Simulation summary

TaN (space group Fm-3m), (111) surface, 17.8 Å slab, cut between atomic planes 1.27 Å apart, with Ta outermost on one side and N on the other, reconstructed in a cell of 3.11 × 5.38 Å, on the side cut with N outermost, for the Ta atom 0.88 Å below the outermost atom / r²SCAN (remark: in r2SCAN the structure is unstable, or nearly so, even before it's strained; may depend on the slab's thickness; the slab may have begun to change phase, so it may depend on the thickness; the clean faces are a reconstruction, which may need heat to form; the slab has begun to turn into another phase) / Bader charge (lower of 2 distinct values) 2.29 e / Bader atomic charge (maximum of 2 unique values) 2.30 e / nearest-neighbor Ta–N distance (smaller of 2 distinct values) 1.943 Å / nearest-neighbor Ta–N distance (larger of 2 distinct values) 1.973 Å
lithium fluoride (LiF) (space group Fm$\bar{3}$m, #225), (111) face, 16.1 Å slab, with a stepped cut in a cell of 5.64 × 5.64 Å at 60°, on one of the slab's two faces, for the F atom 0.88 Å below the outermost atom / r²SCAN (remark: a lower structure may be missing; may depend on the slab's thickness) / partial charge from Bader analysis -0.91 e / d$_{min}$(F-Li) 1.772 Å
zirconium diboride (ZrB$_2$) (space group P6/mmm, #191), (10$\bar{1}$0) face, AlB2-type structure, 16.5 Å slab, with a stepped cut in a cell of 3.17 × 7.10 Å, for the B atom 2.45 Å below the outermost atom / r²SCAN (remark: r2SCAN probably overstates the clean faces' magnetism) / partial charge from Bader analysis -1.27 e / shortest B-B interatomic distance 1.811 Å / atomic moment μ$_{at}$ 0.00 μB
lithium niobate (LiNbO$_3$) (space group R3c, #161), (10$\bar{1}$1) face, LiNbO3-type structure, 16.9 Å slab, with a stepped cut in a cell of 5.50 × 9.11 Å at 94°, on one of the slab's two faces, for the O atom 0.45 Å below the outermost atom / r²SCAN (remark: may depend on the slab's thickness; the slab may have begun to change phase, so it may depend on the thickness) / partial charge from Bader analysis -1.13 e / d$_{min}$(O-Nb) 1.772 Å
zinc sulfide (ZnS) (space group P6$_3$mc, #186), (0001) face, wurtzite structure, 18.8 Å slab, with a stepped cut in a cell of 7.62 × 7.62 Å at 60°, on one of the slab's two faces, for the S atom 0.07 Å below the outermost atom / r²SCAN (remark: may depend on the slab's thickness) / partial charge from Bader analysis -0.86 e / d$_{min}$(S-Zn) 2.225 Å
NaCl (space group Fm-3m), (111) surface, 16.2 Å slab, with a stepped cut in a cell of 7.92 × 7.92 Å at 60°, on one of the slab's two faces, for the Na atom 1.65 Å below the outermost atom / r²SCAN (remark: may depend on the slab's thickness) / partial charge from Bader analysis 0.88 e / d$_{min}$(Na-Cl) 2.633 Å
HfN (space group Fm-3m), (111) surface, 15.7 Å slab, with a stepped cut in a cell of 3.20 × 5.54 Å, for the Hf atom 1.02 Å below the outermost atom / r²SCAN (remark: r2SCAN probably overstates the clean faces' magnetism) / partial charge from Bader analysis 1.54 e / d$_{min}$(Hf-N) 2.016 Å
SrF2 (space group Fm-3m), (110) surface, fluorite-type structure, 16.4 Å slab, with a stepped cut in a cell of 4.09 × 11.58 Å, for the outermost F atom / r²SCAN / partial charge from Bader analysis -0.87 e / d$_{min}$(F-Sr) 2.492 Å
aluminum nitride (AlN) (space group F$\bar{4}$3m, #216), (111) face, 20.2 Å slab, with a stepped cut in a cell of 6.18 × 6.18 Å at 60°, on one of the slab's two faces, for the N atom 0.48 Å below the outermost atom / r²SCAN (remark: may depend on the slab's thickness) / partial charge from Bader analysis -2.41 e / d$_{min}$(N-Al) 1.794 Å